beta-N4Si3, complex of the hydrogen interstitial and titanium incorporated on the silicon sublattice, charge -2, spin 1/2, about Cs symmetry, nucleus: Ti with 1 H at 1.78 Å and 4 N at 1.93 to 2.07 Å, part of the defect and with the most spin; r2SCAN on HSE06 geometries; net spin on the atom (in its Voronoi cell) 0.803 electrons
a-SiO2 (4.1 OH/nm²), reaction O-H* + Hf(MeCp)2Me(OMe) → O-Hf(MeCp)2(OMe)* + CH4 (Hf(MeCp)2Me(OMe) = methoxo(methyl)bis(methylcyclopentadienyl)hafnium) at a full inhibitor layer of (dimethylamino)trimethylsilane (bound by SiMe3(NMe2) + H* → SiC3H9* + C2H7N; 2.8 per nm²), 1.45 nm² periodic slab model; ωB97M-V//r2SCAN+rVV10 (remark: not checked against measurements; a structure isn't fully relaxed; from a constrained structure, not a true saddle; one patch of a glass that a learned potential made; the slab has a lower form); transition-state energy (relative to the separated reactants) 2.48 eV; activation barrier (from the adsorbed state) 3.33 eV; shift of the transition-state energy by the inhibitor (inhibited less uninhibited surface, each at its best site) 3.09 eV
CH2CHCH(CH2)O* → CH2CHCHCH2* + O* on Ir(111); rev-vdW-DF2; C-O distance in the transition state (breaking bond) 1.93 Å; magnitude of the transition state's imaginary frequency (rigid slab) 433 cm-1; net Bader charge on the adsorbate in the transition state -0.73 e; zero-point correction to the forward barrier -0.05 eV
aqueous conversion of [Ag(C2H8N2)(H2O)2]⁺ (roughly tetrahedral, singlet, ligand bound by 2 amine N) to [Ag(C2H8N2)(H2O)]⁺ (linear, singlet, ligand bound by 1 amine N), balanced by liquid water; ligand, in any protonation state: ethylenediamine; r2SCAN-D4/SMD//B3LYP-D4 with no outer waters (remark: not checked against measurements); standard Gibbs energy change at 25 °C 5.6 kJ/mol
β-Ga2O3 in C2/m, Fe on Ga's site, charge 0, spin 5/2, on the Ga site with 6 O at a mean 2.00 Å, about Cs symmetry; r2SCAN on HSE06 geometries; net spin on all the Fe atoms 4.20 electrons; net spin on all the Ga atoms 0.04 electrons; net spin on all the O atoms 0.76 electrons
amorphous Al2O3 with 7.2 OH per nm², full inhibitor layer of 1,3-diisopropylimidazol-2-ylidene (bound by IiPr → IiPr*), 1.11 nm² cell, 0.9 molecules per nm²; r2SCAN+rVV10 (remark: one more molecule would fit; one patch of a glass that a learned potential made; the slab has a lower form); highest occupied level of the slab (relative to vacuum) -5.49 eV; lowest unoccupied level of the slab (relative to vacuum) -0.88 eV
CsCl-type IrAl(110) / Si-terminated fluorite NiSi2(111) junction, listed from the bottom up, strained by up to 1.6%, each crystal's close-packed rows turned from the last one's by 9°; r2SCAN (remark: an idealized interface); net Bader charge per area of the lower IrAl -0.5 e/nm²; net Bader charge per area of the upper NiSi2 0.5 e/nm²
the gas-phase dissociation CH2Ph → C7H6 (SMILES [CH]c1ccccc1) + H, parent molecule: benzyl radical; r2SCAN-D4//ωB97X-D3(BJ) (remark: not checked against measurements; a ground state's spin is unsure); bond dissociation energy at 0 K 4.55 eV
RuCp(CO)2Me/purge/H2O/purge sequence for thermal Ru ALD on Ru(0001), doses: 10 Pa for 2 s then 100 Pa for 10 s, with 5 s purges; a mean-field microkinetic model on r2SCAN+rVV10//rev-vdW-DF2 (worse than guessing on published processes) (remark: this model missed its lab check; the model has no sink for the precursor's carbon, so any that stays limits growth; no growth of Ru, with solid C favoured; that may be false, as this functional puts deposition too far uphill); net Ru growth per cycle (100 °C) 0.00 atoms/nm²; net Ru growth per cycle (200 °C) 0.00 atoms/nm²; net Ru growth per cycle (300 °C) 0.00 atoms/nm²
gaseous HfHF3, name: trifluorohydridohafnium; B2GP-PLYP-D3(BJ)//ωB97X-D3(BJ) (remark: not checked against measurements); vertical ionization energy 11.92 eV; adiabatic ionization energy 11.00 eV; adiabatic electron affinity 0.21 eV; anion vertical detachment energy 1.59 eV
bare Cu(111), reaction HfCp(NMe2)3 → C11H22HfN3* + H* (by C-H scission; HfCp(NMe2)3 = (cyclopentadienyl)tris(dimethylamido)hafnium) at a full inhibitor layer of pyridine (bound by pyridine → C5H4N* + ½ H2; 4.7 per nm²), 1.48 nm² cell, gas at 10 Pa; transition-state theory on r2SCAN+rVV10 (remark: not checked against measurements; a product has no bond to the surface, and might desorb; the inhibitors move aside, over an unknown barrier; with estimated vibrations); log10 of the reverse rate constant in s⁻¹ (250 °C) 0.1
amorphous In-Ga-Zn oxide (In:Ga:Zn = 2:1:1), O atom (bonded to 3 Ga at 1.87 to 1.93 Å), defect-free, quenched sample 3; r2SCAN with semicore states (remark: such values missed their lab check; a learned potential made the glass); quadrupole coupling C_Q of ¹⁷O 4.25 MHz
O vacancy with 2 added H atoms near the monoclinic HfO2(001)/amorphous SiO2 interface, at a depth of 1.5 Å in monoclinic HfO2 from interface 1; HSE06 (remark: one site in one model; the passivant doesn't stay bonded at the defect; its depth differs with its charge; this method missed its lab check); isotropic Hf-177 hyperfine coupling of the atom with the most spin (charge state +3) 187.3 MHz
Hf(NMe2)4 adsorbed on hydroxylated monoclinic HfO2(-111), with 2.3 terminal OH and 2.3 bridging OH per nm², coverage 0.76 per nm², intact; r2SCAN+rVV10 (remark: at best metastable, as a reacted form is lower in r2SCAN+rVV10); deformation energy of the surface 1.52 eV; deformation energy of the adsorbate 3.13 eV; interaction energy of the deformed adsorbate and surface -7.75 eV; nonlocal dispersion term of the adsorption energy -1.19 eV
initially clean Si(111)-(2×2) adatom–rest-atom surface after adsorption of 5.2 H atoms per nm², reaction 1/2 H2(g) → H(surface), in-plane supercell area: 1.53 nm2; RPBE//r2SCAN+rVV10 (remark: r2SCAN+rVV10 missed its lab check on metals; a rebuilt layer, which a real surface needn't reach); mean reaction energy (from zero up to this coverage) -0.77 eV; mean reaction energy (from 3.9 per nm² up to this coverage) -0.89 eV
gas-phase reaction GaCl2(NHEt) → GaCl2 + NHEt; a collision-limit estimate on CCSD(T)//PBE0-D3(BJ) (remark: not checked against measurements); log10 of an upper bound on the high-pressure rate constant in s⁻¹ (200 °C) -19.2; log10 of an upper bound on the high-pressure rate constant in s⁻¹ (300 °C) -12.5; log10 of an upper bound on the high-pressure rate constant in s⁻¹ (400 °C) -7.8
Al surface vacancy on CsCl-structured RuAl(100) with Al termination, non-reconstructed surface, lowest-γ termination; PBEsol (remark: the same calculation in r2SCAN missed its lab check on pure metals' adatoms; uses lower magnetic states in which it wasn't relaxed); migration barrier 1.42 eV; activation energy of diffusion, formation plus migration (stoichiometric crystal at 300 °C) 2.75 eV
adsorbed CH4 on an unsupported MoS2 monolayer, adsorbed as the whole molecule, 0.72 per square nanometre; rev-vdW-DF2//r2SCAN+rVV10 (remark: not checked against measurements); adsorption energy (negative if bound) -0.12 eV
Mo((CH3)3CN)2(N(CH3)2)2 adsorbed on Mo(110) precovered with 3.4 C2H5 per nm², periodic surface cell of 1.75 square nanometres; r2SCAN+rVV10//rev-vdW-DF2 (remark: the same calculation in rev-vdW-DF2 missed its lab check on clean surfaces; the layer rearranges into a higher form than its reference, and a lower one may exist); adsorption energy (negative if bound) -2.85 eV; change in adsorption energy from the clean surface (positive if weaker) 2.43 eV
cubic O3Y2 in Ia-3, palladium incorporated on the yttrium sublattice, Wyckoff 8a site with 6 O neighbours, mean distance 2.28 Å, under the most favourable growth conditions, Δμ_Pd = -0.11 eV and Δμ_Y = -8.04 eV relative to the elemental phases; r2SCAN with HSE06 band edges (remark: not checked against measurements); formation energy with Fermi level at valence band top (charge +3) -0.53 eV; formation energy with Fermi level at valence band top (charge +1) -0.83 eV; formation energy with Fermi level at valence band top (charge 0) 1.57 eV; formation energy with Fermi level at valence band top (charge -1) 4.26 eV; formation energy with Fermi level at valence band top (charge -2) 8.25 eV; formation energy with Fermi level at valence band top (charge -3) 12.33 eV
sinoite (N2OSi2), complex of a nitrogen vacancy defect and aluminum incorporated on the silicon sublattice, charge +1, spin 1/2, about C1 symmetry, nucleus: Al with 1 O at 1.67 Å and 2 N at 1.78 Å, part of the defect, 3.67 Å from the atom with the most spin; r2SCAN on HSE06 geometries (remark: this charge is never the stable one; not fully relaxed; the isotropic part lacks core polarization); isotropic ²⁷Al hyperfine coupling a -1.45 MHz; axial ²⁷Al hyperfine coupling b (A∥ = a + 2b) 0.34 MHz
GaN, germanium incorporated on the nitrogen sublattice, M_tot = 1 μ_B at q = 0, M_tot = 0 μ_B at q = -1; r2SCAN (remark: such barriers missed their lab check, and real ones can be far lower); classical capture barrier from the configuration-coordinate curves (electron capture at charge 0) 0.13 eV; Marcus capture barrier (electron capture at charge 0) 0.15 eV; Marcus capture barrier (hole capture at charge -1) 0.42 eV
P42/nmc-phase ZrO2 whose cation sites are 12.5% Sc and whose O sites are 3.12% vacant, the vacancies compensating the dopant, zero external stress, random alloy modelled by one Zr28Sc4O62 SQS; LDA (remark: not checked against measurements); mean optical permittivity 5.50
pair of neutral Cr and Ni atoms in vacuum, positive sign corresponds to δ+ on Ni, lowest electronic state obtained; scalar-relativistic r2SCAN; dipole moment (0.6 Å apart) -2.03 D; dipole moment (0.7 Å apart) -2.72 D; dipole moment (0.8 Å apart) -3.05 D; dipole moment (0.9 Å apart) -3.19 D; dipole moment (1 Å apart) -2.72 D; dipole moment (1.1 Å apart) -2.90 D